| crystal | symmetry | functional | result |
|---|---|---|---|
| triclinic AlNi3Ge | P-1 | r2SCAN | electrons per atom (filled shells, Ni 3d) 8.9; band centre from the Fermi level (filled shells, Ni 3d) -2.11 eV; electrons per atom (filled shells, Al 3p) 2.4; band centre from the Fermi level (filled shells, Al 3p) -4.67 eV; electrons per atom (filled shells, Ge 4s) 1.4; band centre from the Fermi level (filled shells, Ge 4s) -9.83 eV |
| MoRh4Pt7 | P-1 | r2SCAN | electrons per atom (filled shells, Mo 4d) 5.1; band centre from the Fermi level (filled shells, Mo 4d) -3.48 eV; electrons per atom (filled shells, Rh 4d) 8.2; band centre from the Fermi level (filled shells, Rh 4d) -2.79 eV; electrons per atom (filled shells, Pt 5d) 8.9; band centre from the Fermi level (filled shells, Pt 5d) -3.85 eV |
| tetragonal GaZn3Pd4Sr2 | P-4m2 | r2SCAN | electrons per atom (filled shells, Ga 4p) 2.5; band centre from the Fermi level (filled shells, Ga 4p) -2.86 eV |
| TbCuB5O10 | Ibam | r²SCAN+U | electrons per atom (filled shells, Tb 5d) 1.1; band centre from the valence band top (filled shells, Tb 5d) -3.79 eV; electrons per atom (filled shells, Cu 3d) 9.2; band centre from the valence band top (filled shells, Cu 3d) -3.04 eV; electrons per atom (filled shells, B 2p) 1.1; band centre from the valence band top (filled shells, B 2p) -5.59 eV |
| orthorhombic Ga2Y4O9 | Pbcn | r2SCAN | electrons per atom (filled shells, O 2p) 4.9; band centre from the valence band top (filled shells, O 2p) -1.79 eV |
| tetragonal Ca4Sr15Ba | P4/mmm | r2SCAN | electrons per atom (filled shells, Ba 5p) 6.0; band centre from the Fermi level (filled shells, Ba 5p) -14.72 eV |
| orthorhombic ZrPu2NiS5 | Cmc21 | r2SCAN | electrons per atom (filled shells, Ni 3d) 8.8; band centre from the Fermi level (filled shells, Ni 3d) -1.87 eV; electrons per atom (filled shells, Pu 6d) 2.1; electrons per atom (filled shells, Pu 5f) 5.4; band centre from the Fermi level (filled shells, Pu 5f) -1.03 eV; electrons per atom (filled shells, Zr 4d) 2.8 |
| orthorhombic Ca2KIO6 | Pmn21 | r2SCAN | electrons per atom (filled shells, K 3p) 6.0; band centre from the valence band top (filled shells, K 3p) -11.75 eV; electrons per atom (filled shells, I 5p) 1.4; band centre from the valence band top (filled shells, I 5p) -5.62 eV; electrons per atom (filled shells, O 2p) 5.1; band centre from the valence band top (filled shells, O 2p) -1.93 eV |
| RaBiBS4 | C2/m | r²SCAN+rVV10 | electrons per atom (filled shells, Bi 6s) 1.9; band centre from the valence band top (filled shells, Bi 6s) -9.79 eV; electrons per atom (filled shells, Bi 6p) 2.2; electrons per atom (filled shells, B 2p) 2.3; electrons per atom (filled shells, S 3p) 4.7; band centre from the valence band top (filled shells, S 3p) -1.93 eV |
| Ti2IrTe6 | C2/m | r²SCAN+rVV10 | electrons per atom (filled shells, Ti 3d) 2.8; band centre from the Fermi level (filled shells, Ti 3d) -2.39 eV; electrons per atom (filled shells, Ir 5d) 8.1; band centre from the Fermi level (filled shells, Ir 5d) -3.20 eV; electrons per atom (filled shells, Te 5s) 1.9; band centre from the Fermi level (filled shells, Te 5s) -11.46 eV |
| hexagonal SnZr6Sb2 | P-62m | r2SCAN | electrons per atom (filled shells, Zr 4d) 3.2; band centre from the Fermi level (filled shells, Zr 4d) -1.87 eV; electrons per atom (filled shells, Sn 5s) 1.3; band centre from the Fermi level (filled shells, Sn 5s) -8.39 eV; electrons per atom (filled shells, Sn 5p) 3.0; band centre from the Fermi level (filled shells, Sn 5p) -3.02 eV |
| Tl2Ag2ThTe4 | C2/m | r²SCAN+rVV10 | electrons per atom (filled shells, Th 5f) 0.6; band centre from the valence band top (filled shells, Th 5f) -1.23 eV; electrons per atom (filled shells, Te 5s) 1.7; band centre from the valence band top (filled shells, Te 5s) -10.76 eV; electrons per atom (filled shells, Te 5p) 4.5; band centre from the valence band top (filled shells, Te 5p) -2.17 eV |
| orthorhombic TiCdGdSbO7 | Imma | r2SCAN | electrons per atom (filled shells, Gd 5d) 1.1; band centre from the valence band top (filled shells, Gd 5d) -2.42 eV; electrons per atom (filled shells, Gd 4f) 7.1; band centre from the valence band top (filled shells, Gd 4f) -2.23 eV; electrons per atom (filled shells, Cd 4d) 10; band centre from the valence band top (filled shells, Cd 4d) -6.04 eV |
| monoclinic PaAc2Rb2S6 | C2/m | r²SCAN+rVV10 | electrons per atom (filled shells, Rb 4p) 6.0; band centre from the valence band top (filled shells, Rb 4p) -12.00 eV; electrons per atom (filled shells, Ac 6d) 1.7; electrons per atom (filled shells, Ac 5f) 0.4; band centre from the valence band top (filled shells, Ac 5f) -3.08 eV; electrons per atom (filled shells, Pa 6d) 2.3 |
| cubic SnHfFe2 | Fm-3m | r2SCAN | electrons per atom (filled shells, Fe 3d) 6.9; band centre from the Fermi level (filled shells, Fe 3d) -1.88 eV; electrons per atom (filled shells, Hf 5d) 3.4; band centre from the Fermi level (filled shells, Hf 5d) -2.25 eV; electrons per atom (filled shells, Sn 5s) 1.3; band centre from the Fermi level (filled shells, Sn 5s) -8.64 eV |
| trigonal Sr2RaAs2 | P-3m1 | r²SCAN+rVV10 | electrons per atom (filled shells, As 4s) 1.8; band centre from the valence band top (filled shells, As 4s) -8.62 eV; electrons per atom (filled shells, As 4p) 5.0; band centre from the valence band top (filled shells, As 4p) -0.59 eV |
| monoclinic Cu3Bi2O8 | P21/c | r²SCAN+U | electrons per atom (filled shells, Bi 6s) 1.6; band centre from the Fermi level (filled shells, Bi 6s) -8.72 eV; electrons per atom (filled shells, Bi 6p) 1.2; band centre from the Fermi level (filled shells, Bi 6p) -4.40 eV; electrons per atom (filled shells, Cu 3d) 9.1; band centre from the Fermi level (filled shells, Cu 3d) -4.36 eV |
| rhombohedral Pt3Y8AsTe4 | R-3m | r²SCAN+rVV10 | electrons per atom (filled shells, As 4p) 4.0; band centre from the Fermi level (filled shells, As 4p) -2.92 eV; electrons per atom (filled shells, Te 5s) 1.7; band centre from the Fermi level (filled shells, Te 5s) -12.04 eV; electrons per atom (filled shells, Te 5p) 4.6; band centre from the Fermi level (filled shells, Te 5p) -3.62 eV |
| trigonal Zn4Ag2Pd2Ba3 | P-3m1 | r2SCAN | electrons per atom (filled shells, Zn 3d) 10; band centre from the Fermi level (filled shells, Zn 3d) -7.48 eV |
| monoclinic MnCaGe2O7 | C2 | r²SCAN+U | electrons per atom (filled shells, O 2p) 5.0; band centre from the valence band top (filled shells, O 2p) -2.41 eV |
| monoclinic YKP2S7 | P21/c | r2SCAN | electrons per atom (filled shells, K 3p) 6.0; band centre from the valence band top (filled shells, K 3p) -12.88 eV; electrons per atom (filled shells, Y 4d) 1.7; electrons per atom (filled shells, P 3p) 2.8; electrons per atom (filled shells, S 3p) 4.6; band centre from the valence band top (filled shells, S 3p) -2.12 eV |
| orthorhombic Ga3Au9Ca2 | C222 | r2SCAN | electrons per atom (filled shells, Au 5d) 9.7; band centre from the Fermi level (filled shells, Au 5d) -4.83 eV; electrons per atom (filled shells, Ga 4s) 1.3; band centre from the Fermi level (filled shells, Ga 4s) -6.84 eV; electrons per atom (filled shells, Ga 4p) 2.5; band centre from the Fermi level (filled shells, Ga 4p) -4.28 eV |
| Ruddlesden–Popper Fe2Tb2SrO7 | - | r²SCAN+U | electrons per atom (filled shells, Tb 5d) 1.2; band centre from the valence band top (filled shells, Tb 5d) -2.82 eV; electrons per atom (filled shells, Fe 3d) 5.7; band centre from the valence band top (filled shells, Fe 3d) -5.33 eV; electrons per atom (filled shells, O 2p) 5.1; band centre from the valence band top (filled shells, O 2p) -2.37 eV |
| orthorhombic Sn2Cu4La3Ge2 | Immm | r2SCAN | electrons per atom (filled shells, Sn 5s) 1.4; band centre from the Fermi level (filled shells, Sn 5s) -7.41 eV; electrons per atom (filled shells, Sn 5p) 3.2; band centre from the Fermi level (filled shells, Sn 5p) -2.29 eV; electrons per atom (filled shells, Ge 4s) 1.4; band centre from the Fermi level (filled shells, Ge 4s) -8.42 eV |
| triclinic Mn2MgSb4O12 | P1 | r²SCAN+U | electrons per atom (filled shells, Mn 3d) 5.1; band centre from the valence band top (filled shells, Mn 3d) -2.70 eV; electrons per atom (filled shells, Sb 5s) 1.0; band centre from the valence band top (filled shells, Sb 5s) -8.45 eV; electrons per atom (filled shells, Sb 5p) 1.2; band centre from the valence band top (filled shells, Sb 5p) -5.70 eV |
| wurtz-stannite CdCu2SiS4 | - | r2SCAN | electrons per atom (filled shells, Cu 3d) 9.8; band centre from the valence band top (filled shells, Cu 3d) -1.68 eV; electrons per atom (filled shells, Cd 4d) 10; band centre from the valence band top (filled shells, Cd 4d) -9.03 eV; electrons per atom (filled shells, Si 3p) 2.2; electrons per atom (filled shells, S 3p) 4.9 |
| hexagonal In3AuIr2Y3 | P-62m | r2SCAN | electrons per atom (filled shells, Y 4d) 2.0; band centre from the Fermi level (filled shells, Y 4d) -2.48 eV; electrons per atom (filled shells, Ir 5d) 8.2; band centre from the Fermi level (filled shells, Ir 5d) -2.26 eV; electrons per atom (filled shells, Au 5d) 9.5; band centre from the Fermi level (filled shells, Au 5d) -5.32 eV |
| NiPd5Cu4 | P4/mmm | r2SCAN | electrons per atom (filled shells, Ni 3d) 8.7; band centre from the Fermi level (filled shells, Ni 3d) -2.06 eV; electrons per atom (filled shells, Pd 4d) 9.5; band centre from the Fermi level (filled shells, Pd 4d) -2.64 eV; electrons per atom (filled shells, Cu 3d) 9.8; band centre from the Fermi level (filled shells, Cu 3d) -2.03 eV |
| ZnNiPtO4 | Imma | r²SCAN+U | electrons per atom (filled shells, O 2p) 5.1; band centre from the valence band top (filled shells, O 2p) -4.42 eV |
| orthorhombic Co4LuBaO7 | Pna21 | r²SCAN+U | electrons per atom (filled shells, Co 3d) 7.1; band centre from the valence band top (filled shells, Co 3d) -3.24 eV; electrons per atom (filled shells, O 2p) 5.2; band centre from the valence band top (filled shells, O 2p) -3.32 eV |
| rhombohedral Na6OBr4 | R-3c | r2SCAN | electrons per atom (filled shells, O 2p) 5.5; band centre from the valence band top (filled shells, O 2p) -0.33 eV; electrons per atom (filled shells, Br 4p) 5.7; band centre from the valence band top (filled shells, Br 4p) -3.15 eV |
| tetragonal TiLuSi | P4/nmm | r2SCAN | electrons per atom (filled shells, Lu 5d) 2.2; band centre from the Fermi level (filled shells, Lu 5d) -2.20 eV; electrons per atom (filled shells, Lu 4f) 14; band centre from the Fermi level (filled shells, Lu 4f) -4.64 eV; electrons per atom (filled shells, Ti 3d) 2.9; band centre from the Fermi level (filled shells, Ti 3d) -1.47 eV |